crystal & case & theory & remark & l = 0 component of the spin population in the atom's PAW augmentation sphere [electrons] & atomic p spin population (PAW sphere) [electrons] & local d spin magnetization in the PAW sphere [electrons] \\
\hline
amorphous InGaZnO$_{4}$ generated with a cooling rate of 270 K/ps & Ga atom (neighbours O at 1.81, 1.83, 1.89 and 1.93 Å; H at 2.04 Å; nearest metal Zn at 3.13 Å; 2.04 Å from the defect) at interstitial H (charge 0; as H on metal; nearest metals Zn at 1.8 Å, Ga at 2.0 Å, Zn at 2.7 Å, In at 3.1 Å and Ga at 3.1 Å) & HSE06 on r2SCAN geometries & a learned potential made the glass; the structure isn't a minimum in HSE06; this form is never the stable one in HSE06 & -0.008 & -0.004 & 0.012 \\